formula & space group & method & result \\
\hline
rubidium plutonium zirconium selenide (Rb2Pu2ZrSe6) & C2/m, monoclinic & r2SCAN+rVV10 & mean Bader basin volume (Rb) 29.2 Å³; mean Bader basin volume (Pu) 21.5 Å³; mean Bader basin volume (Zr) 13.8 Å³; mean Bader basin volume (Se) 37.7 Å³ \\
Yb2YTaO7 & Cmcm & r2SCAN meta-GGA & mean Bader basin volume (Yb) 12.0 Å³; mean Bader basin volume (Y) 12.7 Å³; mean Bader basin volume (Ta) 8.9 Å³; mean Bader basin volume (O) 13.6 Å³ \\
Zr-Mo-Ga compound Zr2MoGa & P4/mmm, tetragonal & r2SCAN meta-GGA & mean Bader basin volume (Zr) 15.4 Å³; mean Bader basin volume (Mo) 22.6 Å³; mean Bader basin volume (Ga) 21.6 Å³ \\
CsNaAgI3 & P21/m & r2SCAN+rVV10 & mean Bader basin volume (Cs) 39.3 Å³; mean Bader basin volume (Na) 10.3 Å³; mean Bader basin volume (Ag) 22.6 Å³; mean Bader basin volume (I) 52.4 Å³ \\